Computed values

HSE06 gives neutral Va_Sn (next to 2 Ca, 2 Mg and 8 Sn) in CaMgSn6 in P4/mmm, #123 (32-atom cell, from the pure elements) (remark: doubtful: it includes the strain energy of another functional's geometry) an E_form of 0.39 eV.

PBEsol predicts that neutral Va_P in B4N3P in Amm2, #38 (64-atom cell, from the pure elements) has an E_form of 1.02 eV.

r²SCAN+D3(BJ)-ATM predicts that neutral Va_Nb in TiMo2NbC4 in P-1, #2 (32-atom cell, from the pure elements) has an E_form of 4.46 eV.

r2SCAN gives neutral Va_As (8-fold site) in Sc3As2 in Pnma, #62 (40-atom cell, As-rich) an E_form of 4.46 eV.

rVV10 predicts that neutral Va_Se (site 1 of 6) in TaSn3S2Se6 in P3m1, #156 (48-atom cell, from the pure elements) has an E_form of 1.78 eV.

LDA predicts that neutral Te_Ti in TlCuTiTe3 in P-1, #2 (36-atom cell, from the pure elements) (remark: doubtful: it includes the strain energy of another functional's geometry) has an E_form of 2.50 eV.

r2SCAN gives neutral F_i in Ga5AlN6 in Pmm2, #25 (48-atom cell, from the pure elements) an E_form of 1.01 eV.

LDA predicts that neutral Va_Te (next to 2 Mo and 1 W) in WMo3S4Te4 in Pmm2, #25 (24-atom cell, from the pure elements) (remark: doubtful: it includes the strain energy of another functional's geometry) has an E_form of 3.01 eV.